crystal	symmetry	case	method	remark	result
monoclinic hafnia	-	Mo_{i} defect, M_tot = 1 μ_B at q = +1, M_tot = 0 μ_B at q = 0	DD-r2SCAN	the spin is unsure; such values missed their lab check	emission width at 0 K (electron capture at charge +1) 0.45 eV
gaseous GeBr2I2	-	name: dibromodiiodogermane	ωB97X-D3(BJ)	-	Hirshfeld charge on the Ge atom 0.27 e; Hirshfeld charge on each Br atom -0.10 e; Hirshfeld charge on each I atom -0.04 e
tantalum monocarbide	Fm-3m	Cl bound to the Ta vacancy	RPBE on rescaled r2SCAN geometries	not checked against measurements; the small cell strains the interstitial, raising its energy	log10 of the vacancies per host atom needed to trap half of the Cl (100 °C) -62.0; log10 of the vacancies per host atom needed to trap half of the Cl (400 °C) -34.7; log10 of the vacancies per host atom needed to trap half of the Cl (800 °C) -22.0
gas-phase reaction [ZnMeF]2 → 2 ZnMeF	-	-	ωB97M-V//PBE0-D3(BJ)	not checked against measurements	dissociation enthalpy at 298 K 113.6 kJ/mol; Gibbs energy of reaction at 298 K and 1 bar 78 kJ/mol; Gibbs energy of reaction at 500 K and 1 bar 50 kJ/mol; Gibbs energy of reaction at 700 K and 1 bar 22 kJ/mol
B1-phase Al0.67Sc0.33N with Hf occupying 6.25% of the cation sites and 2.08% of the cation sites vacant for charge compensation	-	cell and ions relaxed to zero stress, single Al28Sc16Hf3N48 SQS cell	DFT (LDA)	not checked against measurements	lattice constant a 4.217 Å
gas-phase dissociative ionization e⁻ + MoOCl(NEtMe) → MoCl(NEtMe) + O⁺ + 2 e⁻	-	-	ωB97M-V//ωB97X-D3(BJ)	not checked against measurements; a ground state's spin is unsure	thermochemical threshold energy at 0 K 20.24 eV
one Ti atom filling a single W vacancy 1.2 Å beneath the Si-terminated (112) facet of tetragonal-phase WSi2	-	-	BEEF-vdW on rescaled rev-vdW-DF2 geometries	the same calculation in rev-vdW-DF2 missed its lab check on pure metals	substitution energy (Ti taken from solid Ti, W returned to solid W) -0.58 eV; segregation energy (from the like site 5.1 Å deep, negative if this site is favored) -0.30 eV
gas-phase dissociative electron attachment e⁻ + IrCp(PMe3) → IrCp⁻ + PMe3	-	-	PBE0-D3(BJ)//ωB97X-D3(BJ)	not checked against measurements	thermochemical threshold energy at 0 K 1.90 eV
HBr on the Si(100)-(2×1):Cl surface, one Cl on every dimer atom	-	not dissociated, surface concentration 0.85E14 cm-2	r2SCAN+rVV10	-	shortest nonbonded distance from adsorbate H to surface Cl 2.97 Å; largest change in Br-H bond length on adsorption 0.002 Å
InGaZnO4	P2/m	N on O's site next to W on In's site, with its cations ordered, in its lowest form at each charge	DFT (r2SCAN)	not checked against measurements	transition level above valence band (+2/+1) 1.65 eV; pressure coefficient of the transition level's height above the valence band (+2/+1) -24 meV/GPa; pressure coefficient of the transition level's depth below the conduction band (+2/+1) 43 meV/GPa
amorphous Ga2O3 with one O atom replaced by Cl	-	O site, d(O–Ga) = 1.86, 1.94, 2.05, 2.08 Å in the pristine structure	HISS	a learned potential made the glass; not checked against measurements; one site in one model; includes a lasting rearrangement of the glass; a lower form of another sort isn't counted	reaction energy of filling the O vacancy (negative if favourable) (from ½Cl2, charge 0 when empty and +1 when filled, Fermi level at the conduction band minimum) -0.34 eV; reaction energy of filling the O vacancy (negative if favourable) (from ½Cl2, charge +2 when empty and +1 when filled, Fermi level at the conduction band minimum) -1.96 eV
hafnon (hafnium orthosilicate)	-	P_{Si} defect, lowest-energy configuration for each charge state	hybrid DFT (HSE06)	not checked against measurements	relaxation volume (charge -1, Fermi level at the valence band top) 5.0 Å³; relaxation volume (charge -1, Fermi level at the conduction band bottom) 1.1 Å³; slope of the formation energy with tensile biaxial strain in the (001) plane (charge -1, Fermi level at the valence band top) -23 meV/%; slope of the formation energy with tensile strain under uniaxial stress along [100] (charge -1, Fermi level at the valence band top, minimum over orientations) -14 meV/%; slope of the formation energy with tensile strain under uniaxial stress along [100] (charge -1, Fermi level at the valence band top, maximum over orientations) -8 meV/%